Calculated properties

Crystal & Space group & System & Functional & Remark & (+1/+2) thermodynamic transition level above the valence band edge [eV] & (+1/+2) thermodynamic transition level below the conduction band edge [eV] & (0/+1) thermodynamic transition level above the valence band edge [eV] & (0/+1) thermodynamic transition level below the conduction band edge [eV] \\
\hline
Bi2Al4O9 & Pbam & O vacancy, site 4g at 0.14 0.07 0 & r²SCAN with HSE06 band edges & further charges may be stable & 2.43 & 1.66 & 2.68 & 1.42 \\